According to DFT (PBEsol), the (10-10) surface of Ti5Ni7 (P-3m1) (12.4 Å film) has a surface formation energy of 2.4 J/m².

At the DFT (PBEsol) level, the (001) face of KMnO4 (potassium manganate(VII)) (Pnma, #62) (3.7 Å film) shows a surface formation energy of 0.1 J/m².